Computed values

We ran r2SCAN on HSE06 geometries on a complex of a Zn antisite on the Ga site and a substitutional W impurity at the In site in monoclinic InGaZnO4 (P2/m, monoclinic) (Ga and Zn ordered in rows, charge 0, spin 1, on the In site with 6 O at a mean 2.19 Å, about Cs symmetry, nucleus: In with 6 O at 2.14 to 2.24 Å, 3.34 Å from the atom with the most spin, mean of 2 alike) (remark: sensitive to the k-mesh) and found that its quadrupole coupling eQVzz/h of ¹¹⁵In is 146 MHz and its net spin on the atom (in its Voronoi cell) is 0.021 electrons.